Computed values

## baddeleyite-type hafnia, substitutional osmium impurity at the hafnium site, net spin moment: 2 μB for charge +2, 3 μB for charge +1
HISS results
remark: a lower electronic state was found; such values missed their lab check
photon energy of vertical emission on electron capture at charge +2, if radiative: 3.12 eV
E$_{opt}$ (vertical), electron photoionization to the conduction band from charge +1: 6.51 eV

## corundum (aluminum oxide), gold in an interstitial position, net spin moment: 0 μB for charge +5, 1 μB for charge +4
HSE results
remark: the same atoms are lower as another defect; one charge is never the lowest (negative U); an unsure charge correction; such energies were too low in their lab check
photon energy of vertical emission on electron capture at charge +5, if radiative: 6.34 eV
E$_{opt}$ (vertical), hole photoionization to the valence band from charge +5: 1.78 eV

## wurtzite ZnO [P63mc], Ag on Zn's site, net spin 2 μB at charge +1 and 1 μB at charge 0
HISS results
remark: such values missed their lab check
photon energy of vertical emission on electron capture at charge +1, if radiative: 2.26 eV
E$_{opt}$ (vertical), hole photoionization to the valence band from charge +1: 1.20 eV

## 4H-silicon carbide, substitutional palladium impurity at the silicon site, at the h site of Si, total magnetic moment 1 μ_B for q = +1 and 2 μ_B for q = 0
HSE results
remark: such energies were too low in their lab check
photon energy of vertical emission on electron capture at charge +1, if radiative: 1.91 eV
E$_{opt}$ (vertical), electron photoionization to the conduction band from charge 0: 2.47 eV
vertical emission energy for radiative hole capture at charge state 0: 0.67 eV
E$_{opt}$ (vertical), hole photoionization to the valence band from charge +1: 1.23 eV

## diamond cubic silicon, zinc–iron defect pair (Zn$_{\mathrm{Si}}$–Fe$_{\mathrm{i}}$), net spin moment: 4 μB for charge 0, 3 μB for charge -1
DD-r²SCAN results
remark: such values missed their lab check
photon energy of vertical emission on electron capture at charge 0, if radiative: 0.35 eV
E$_{opt}$ (vertical), electron photoionization to the conduction band from charge -1: 0.52 eV
vertical emission energy for radiative hole capture at charge state -1: 0.63 eV
E$_{opt}$ (vertical), hole photoionization to the valence band from charge 0: 0.80 eV

## zinc-blende Si$_{0.5}$Ge$_{0.5}$ [F$\bar{4}$3m], manganese in an interstitial position, alloy with ordered site occupancy, spin-only moment 5 μ_B at charge state +2, 4 μ_B at charge state +1
DD-r²SCAN results
remark: such values missed their lab check
photon energy of vertical emission on electron capture at charge +2, if radiative: 0.73 eV
E$_{opt}$ (vertical), electron photoionization to the conduction band from charge +1: 0.90 eV
vertical emission energy for radiative hole capture at charge state +1: 0.19 eV
E$_{opt}$ (vertical), hole photoionization to the valence band from charge +2: 0.37 eV

## β-gallium(III) oxide, substitutional tellurium impurity at the oxygen site, O site, CN = 3 (Ga), d$_{avg}$ = 1.91 Å, M = 1 μB (q = +3), 0 μB (q = +2)
DD-r²SCAN results
remark: one charge is never the lowest (negative U); the host also self-traps holes; such values missed their lab check
vertical emission energy for radiative hole capture at charge state +2: 0.97 eV
E$_{opt}$ (vertical), hole photoionization to the valence band from charge +3: 3.33 eV

## wurtzite gallium nitride [P6$_3$mc], substitutional palladium impurity at the gallium site, net spin moment: 2 μB for charge +1, 3 μB for charge 0
DD-r²SCAN results
remark: such values missed their lab check
photon energy of vertical emission on electron capture at charge +1, if radiative: 2.49 eV
E$_{opt}$ (vertical), electron photoionization to the conduction band from charge 0: 3.46 eV
vertical emission energy for radiative hole capture at charge state 0: 0.24 eV
E$_{opt}$ (vertical), hole photoionization to the valence band from charge +1: 1.20 eV

## low quartz (silica), iron in an interstitial position, net spin moment: 4 μB for charge 0, 3 μB for charge -1
DD-r²SCAN results
remark: such values missed their lab check
photon energy of vertical emission on electron capture at charge 0, if radiative: 0.56 eV
E$_{opt}$ (vertical), electron photoionization to the conduction band from charge -1: 3.14 eV
vertical emission energy for radiative hole capture at charge state -1: 7.44 eV
E$_{opt}$ (vertical), hole photoionization to the valence band from charge 0: 10.02 eV

## β-Si3N4 [P63/m], Ag on Si's site, net spin 2 μB at charge -1 and 1 μB at charge -2
DD-r²SCAN results
remark: such values missed their lab check
photon energy of vertical emission on electron capture at charge -1, if radiative: 3.93 eV
E$_{opt}$ (vertical), electron photoionization to the conduction band from charge -2: 5.15 eV
vertical emission energy for radiative hole capture at charge state -2: 1.80 eV
E$_{opt}$ (vertical), hole photoionization to the valence band from charge -1: 3.03 eV

## ordered Hf$_{0.5}$Zr$_{0.5}$O$_2$ [Pc], substitutional copper impurity at the hafnium site, net spin moment: 3 μB for charge 0, 2 μB for charge -1
r²SCAN results
remark: the same atoms are lower as another defect; the spin is unsure; such energies were too low in their lab check
photon energy of vertical emission on electron capture at charge 0, if radiative: 3.10 eV

## IGZO [P2/m], fluorine–hydrogen defect pair (F$_{\mathrm{i}}$–H$_{\mathrm{i}}$), cation-ordered structure, total magnetic moment 1 μB for q = +1 and 0 μB for q = 0
r²SCAN results
remark: the same atoms are lower as another defect; one charge would lose its carrier to a band; such energies were too low in their lab check
photon energy of vertical emission on electron capture at charge +1, if radiative: 0.85 eV
E$_{opt}$ (vertical), hole photoionization to the valence band from charge +1: 0.95 eV

## diamond-cubic germanium, substitutional rhodium impurity, net spin moment: 1 μB for charge 0, 0 μB for charge -1
DD-r²SCAN results
remark: such values missed their lab check
photon energy of vertical emission on electron capture at charge 0, if radiative: 0.09 eV
E$_{opt}$ (vertical), electron photoionization to the conduction band from charge -1: 0.41 eV
vertical emission energy for radiative hole capture at charge state -1: 0.29 eV
E$_{opt}$ (vertical), hole photoionization to the valence band from charge 0: 0.61 eV

## C [Fd-3m], vacancy of C, net spin 0 μB at charge 0 and 1 μB at charge -1, in a metastable form at charge -1
HISS results
remark: the spin is unsure; may be a broken-symmetry spin state; such values missed their lab check
photon energy of vertical emission on electron capture at charge 0, if radiative: 2.86 eV
E$_{opt}$ (vertical), electron photoionization to the conduction band from charge -1: 3.12 eV
vertical emission energy for radiative hole capture at charge state -1: 2.90 eV
E$_{opt}$ (vertical), hole photoionization to the valence band from charge 0: 3.16 eV